1. VCo2Pb (Fm-3m): PET-OMat-S (machine-learned potential) polycrystalline P-wave velocity 4.173 km s⁻¹, vt (polycrystal) 1.768 km s⁻¹, θD^el 244.4 K
2. CuNi2O4 (Fd-3m): MACE-MPA-0 (machine-learned potential) polycrystalline P-wave velocity 5.829 km s⁻¹, vt (polycrystal) 2.717 km s⁻¹, θD^el 421.7 K